DFT results

1. A15 Nb3Ga(110) surface, half a plane of Ga termination above Nb: r2SCAN meta-GGA surface energy σ 2.25 J/m2
2. Y6OsI10 (yttrium osmium iodide) in P-1, (001) slab, I termination above I and I: r2SCAN+rVV10 surface energy σ 0.19 J/m2
3. ZnNiPdF6 (zinc nickel palladium fluoride) in P-31c, (10-12) slab, 2 F termination above 2 F and ZnNi: r2SCAN+U surface energy σ 0.69 J/m2
4. Rb2PdC2 (rubidium palladium carbide) in P-3m1, (11-20) slab, Rb2PdC2 termination above Rb2PdC2: r2SCAN meta-GGA surface energy σ 0.36 J/m2
5. orthorhombic Ca2Si(100) surface in Pnma, Ca termination above Ca: r2SCAN meta-GGA surface energy σ 0.88 J/m2
6. CeCo3B2 in P6/mmm, (0001) surface, ending in half a plane of CeB2 over 3 Co: r2SCAN meta-GGA surface energy σ 2.42 J/m2
7. KNaNdNbO5(101) surface in P4/nmm, Na termination above 2 O: r2SCAN meta-GGA surface energy σ 0.66 J/m2
8. intermetallic Fe2CoGa(100) surface in F-43m, half a plane of FeGa termination above FeCo: r2SCAN meta-GGA surface energy σ 2.27 J/m2
9. Ca3InP3 (calcium indium phosphide) in Pnma, (001) slab, Ca termination above Ca and P: r2SCAN meta-GGA surface energy σ 0.68 J/m2
10. perovskite LiNiH3(111) surface, half a plane of Ni termination above LiH3: r2SCAN meta-GGA surface energy σ 1.31 J/m2
11. C7H7NO5U(01-1) surface in P-1, H (out of CH) termination above H, C, half a plane of C, H, C, O, C (out of CH) and HN: r2SCAN+rVV10 surface energy σ 0.16 J/m2
12. InAlS3 in Cmc21, (010) surface, ending in S over S and Al: r2SCAN+rVV10 surface energy σ 0.13 J/m2
13. SrRhTeO6 in P-31c, (10-12) surface, ending in 4 O over RhTe: r2SCAN meta-GGA surface energy σ 0.87 J/m2
14. Han purple (BaCuSi2O6) in I4/mmm, (001) slab, half a plane of Ba termination above CuO4: r2SCAN meta-GGA surface energy σ 0.60 J/m2
15. NaBr·2H2O(100) surface in P21/c, 2 H termination above Br: r2SCAN+rVV10 surface energy σ 0.24 J/m2
16. intermetallic YAu2GaAl(001) surface in P4/nmm, half a plane of Au termination above Ga: r2SCAN meta-GGA surface energy σ 1.13 J/m2
17. Mg2AuGaSe4 in I-42m, (001) surface, ending in half a plane of Mg over 2 Se: r2SCAN+rVV10 surface energy σ 0.60 J/m2
18. BiIn2Te4 in P4/nnc, (100) surface, ending in Te over Te and BiIn2: r2SCAN+rVV10 surface energy σ 0.31 J/m2
19. Ba2ScO4 (barium scandium oxide) in I4/mmm, (103) slab, half a plane of ScO termination above Ba: r2SCAN meta-GGA surface energy σ 0.88 J/m2
20. Mn3Co4Ge (manganese cobalt germanide) in I4/mmm, (114) slab, Mn3Co4Ge termination above Mn3Co4Ge: r2SCAN meta-GGA surface energy σ 2.23 J/m2
21. Ca3MoO6 (calcium molybdenum oxide) in R-3, (01-12) slab, CaO2 termination above Ca: r2SCAN meta-GGA surface energy σ 1.05 J/m2
22. intermetallic YNiAl(10-10) surface in P-62m, Y termination above Ni: r2SCAN meta-GGA surface energy σ 1.64 J/m2
23. SrZnNiF6 (strontium zinc nickel fluoride) in P-31c, (10-12) slab, 2 F termination above 2 F and ZnNi: r2SCAN+U surface energy σ 0.56 J/m2
24. CaFe3O5 in Cmcm, (001) surface, ending in half a plane of Fe over O: r2SCAN+U surface energy σ 1.45 J/m2